Compound	Space group	Case	Theory	Result	measured
NiAs-type BiNi	P6_3/mmc	under uniaxial strain of -2% in the [0001] direction	r2SCAN+SOC	cell volume per atom 19.2 Å³/atom	-
Ru4GeSi	P-6m2	-	DFT (PBEsol)	magnetic moment per atom 0.18 Bohr magnetons per atom	-
NbWS2Te2	P3m1	-3% strain along the [11-20] axis, no transverse cell relaxation	rev-vdW-DF2	density of states at the Fermi level 0.904 states/eV per atom; E_strained − E_unstrained 9.656 meV/atom; uniaxial normal stress (compression negative) -4.452 GPa	-
ZrSiGe2	P3m1	-	PET-OMat-S (machine-learned potential)	elastic stiffness constant C44 44.62 GPa; isotropic Poisson ratio (VRH) 0.390	-
InSe	I4/mcm	-	PET-MAD-S 1.6 (machine-learned potential)	formation energy -0.56 eV/atom	InSe (rhombohedral, R3m): formation enthalpy = -118 kJ/mol (298 K)
Ga5AlN6	Cm	-	MACE-MPA-0 (machine-learned potential)	lowest optical-branch frequency at the BZ center (negative for an imaginary mode) 138.0 cm⁻¹	-
SnHfPb2O6	P4/mmm	-	PBE0	computed band gap 4.28 eV	-
ZrBe12	I4/mmm	-	DFT (PBEsol)	N(E) within ~0.4 eV of EF 0.188 states/eV per atom	-